{"formula": "Au2Nb", "sg": "P6/mmm", "case": "substitutional Bi on the Nb site, 1 out of 9", "xc": "r²SCAN+rVV10", "electronic density of states near the Fermi level (within about 0.4 eV) [states/eV per atom]": 0.449}
{"formula": "Pt5Mn", "sg": "Cmmm", "xc": "DFT-PBEsol", "longitudinal sound velocity vl (polycrystalline) [km/s]": 4.421, "polycrystalline shear wave velocity [km/s]": 2.173, "Debye temperature derived from elastic moduli [K]": 296.6}
{"formula": "BaAgBiTe3", "sg": "P21/m", "xc": "DD-RSH-CAM", "theoretical max. energy gap near EF [eV]": 1.367, "theoretical HOMO-LUMO energy gap ΔEHL [eV]": 1.367}
{"formula": "(010)-oriented Pt2TaSi3 surface", "sg": "Pmc2_1", "case": "9.3 Å thick", "xc": "r²SCAN+SOC", "workfunction [eV]": 4.17}
{"formula": "(010)-oriented Cu2NiRh surface", "sg": "C2/m", "case": "5.1 Å thick", "xc": "BLYP", "electronic density of states near the Fermi level (within about 0.2 eV) [states/eV per atom]": 1.352, "spin polarisation in the vicinity of the Fermi level [%]": -53.08, "largest local spin magnetic moment μ_spin [μB]": 0.590}
{"formula": "AlNi5SeS", "sg": "Cmcm", "xc": "hybrid DFT (HSE06)", "remark": "doubtful: it includes the strain energy of another functional's geometry", "E_f [eV/atom]": -0.45}
{"formula": "Al4Ga4Mg5", "sg": "P-1", "case": "neutral Ga vacancy, pure-element reservoirs, 26-atom supercell", "xc": "optB88-vdW", "remark": "doubtful: it includes the strain energy of another functional's geometry", "formation energy E_f [eV]": 0.80}
{"formula": "In3S4", "sg": "I4_1/amd", "case": "substitutional Sn on the In site (6-fold site), 1 out of 12", "xc": "DFT (r2SCAN)", "substitution energy [eV]": 0.44}
{"formula": "Au2Mg2Ca", "sg": "P2/m", "case": "substitutional Ag on the Au site, 1 out of 12", "xc": "MGGAC", "electronic density of states near the Fermi level (within about 0.4 eV) [states/eV per atom]": 0.436}
{"formula": "TaNbC2", "sg": "P4/nmm", "case": "neutral Ta vacancy, 32-atom cell", "xc": "hybrid DFT (HSE06)", "electronic density of states near the Fermi level (within about 0.4 eV) [states/eV per atom]": 0.260}
{"formula": "2H-AlAgO2", "case": "substitutional As on the Ag site, 1 out of 8", "xc": "DFT (r2SCAN)", "cell parameter a [Å]": 2.869, "unit-cell parameter c [Å]": 12.32, "mean distance between the dopant and its 2 nearest neighbours [Å]": 2.113, "atomic volume change ΔΩ/Ω0 [%]": -0.281}
{"formula": "Zn3Rh2Ca4", "sg": "C2/m", "xc": "DFT-PBEsol", "cell volume per atom [A^3/atom]": 22.6}
{"formula": "(11-20)-oriented AuLuSi surface", "sg": "P-6m2", "case": "8.5 Å thick", "xc": "hybrid DFT (HSE06)", "workfunction [eV]": 4.32}
{"formula": "Ni5PtPdCo2", "sg": "Cm", "xc": "EAM (force field)", "cell volume per atom [A^3/atom]": 11.7}
{"formula": "Y8ON3", "sg": "C222", "xc": "DFT-PBEsol", "cell volume per atom [A^3/atom]": 19.9}
{"formula": "ZrIrAs", "sg": "P-6m2", "case": "(11-20) surface, 4.3 Å film", "xc": "PET-MAD-S 1.6 (machine-learned potential)", "surface energy [J/m2]": 1.54}